Computed values

| Compound | Case | Functional | Remark | ⁶⁹Ga isotropic hyperfine coupling [MHz] | Axial hyperfine coupling constant b of ⁶⁹Ga (with A∥ = a + 2b) [MHz] |
|---|---|---|---|---|---|
| GaN (gallium nitride) | vacancy–Mn defect pair (V_{N}–Mn_{Ga}), charge +3, spin 2, about Cs symmetry, nucleus: Ga with 4 N at 1.94 to 1.97 Å, 3.34 Å from the atom with the most spin | HSE06 | the isotropic part lacks core polarization | 19.1 | 1.06 |
| beta-gallium oxide | vanadium at the Ga position, charge 0, spin 1, on the Ga site with 6 O at a mean 2.00 Å, about Cs symmetry, nucleus: Ga with 6 O at 1.94 to 2.08 Å, 3.11 Å from the atom with the most spin, mean of 2 alike | HSE06 | the isotropic part lacks core polarization | 18.2 | 0.79 |
| GaAs (gallium arsenide) | Fe in an interstitial position, charge +1, spin 3/2, about C3v symmetry, nucleus: Ga with 4 As at 2.45 to 2.47 Å, 4.75 Å from the atom with the most spin, mean of 3 alike | r2SCAN on HSE06 geometries | the isotropic part lacks core polarization; in a test radical the isotropic part was over 25% off the all-electron value | 10.8 | 0.90 |